Computed values

Within rVV10, phosphorus replacing selenium in 2H-WSe2 [P6_3/mmc, No. 194] (site fraction 1/16) is found to have a calculated maximum gap around the Fermi energy of 0.519 eV and a calculated energy separation between the highest filled and lowest empty states of 0.000 eV. When undoped WSe2 (2H, P63/mmc) is measured, the band gap is 1.2 eV (bulk, indirect).